DFT results

YGaTe3 [Ama2]
functional: r²SCAN + SOC
r2SCAN-calculated gap including spin-orbit effects: 0.50 eV

NaFe(SeO$_3$)$_2$ [Pnma]
functional: HSE06
theoretical bandgap: 3.37 eV

Ba$_2$Ag$_2$TeSe$_2$ [C2/m]
functional: r²SCAN+rVV10
E_above_hull: 108 meV per atom
cohesive energy: 3.97 eV atom⁻¹
calculated density: 5.81 g/cm3
formation enthalpy with spin-orbit coupling: -1.293 eV atom⁻¹

C$_4$H$_6$BF$_4$LiO$_2$ [P2$_1$2$_1$2$_1$]
functional: r²SCAN+rVV10
main component V$_{zz}$ of the EFG tensor at Li: -0.113 ×10²¹ V/m²
EFG asymmetry (Li): 0.37
magnitude of e²qQ/h at the Li site: 0.110 MHz
frequency of the uppermost Li NQR line: 0.056 MHz
main component V$_{zz}$ of the EFG tensor at B: -0.43 ×10²¹ V/m²
EFG asymmetry (B): 0.11

La2Ag2Sn [Immm]
functional: r²SCAN
compression modulus: 65 GPa

C16H28N2O5 [P1]
functional: r²SCAN+rVV10 shifted to the HSE06 gap
static index of refraction (electronic only): 1.60
optical permittivity ε$_{opt}$: 2.58
RI at 589 nm: 1.62
birefringence in the long-wavelength limit: 0.075
Δn at 589 nm: 0.084
reciprocal dispersive power: 47

La$_2$MgAl [Imm2]
functional: r²SCAN
main component V$_{zz}$ of the EFG tensor at Mg: 0.49 ×10²¹ V/m²
EFG asymmetry (Mg): 0.42
magnitude of e²qQ/h at the Mg site: 2.36 MHz
frequency of the uppermost Mg NQR line: 0.686 MHz
main component V$_{zz}$ of the EFG tensor at Al: -1.44 ×10²¹ V/m²
EFG asymmetry (Al): 0.75

Cs$_2$CoP$_4$O$_{12}$ [P2$_1$/c]
functional: r²SCAN+U
mean Bader effective charge Q$_B$ of Cs: 0.92 e
mean Bader effective charge Q$_B$ of Co: 1.52 e
mean Bader effective charge Q$_B$ of P: 3.85 e
mean Bader effective charge Q$_B$ of O: -1.56 e

Na$_8$P$_8$O$_{24}$·6H$_2$O [P$\bar{1}$]
functional: HSE06
theoretical bandgap: 6.77 eV

RbKPb$_2$Sb$_2$ [P3m1]
functional: r²SCAN+rVV10
E_above_hull: 1 meV per atom
cohesive energy: 2.67 eV atom⁻¹
calculated density: 5.63 g/cm3
formation enthalpy with spin-orbit coupling: -0.407 eV atom⁻¹

NiVTe [P$\bar{3}$m1]
functional: r²SCAN+rVV10
shear modulus of elasticity: 25.1 GPa
tensile modulus: 64.2 GPa
Poisson's ratio ν: 0.28
calculated density: 7.08 g/cm3
inverse volume compressibility: 40.0 GPa
A$_U$: 2.7

Hf$_6$CuAl$_2$ [P$\bar{6}$2m]
functional: r²SCAN
Hf–Cu nearest-neighbor distance: 2.64 angstrom
Hf–Al nearest-neighbor distance: 2.92 angstrom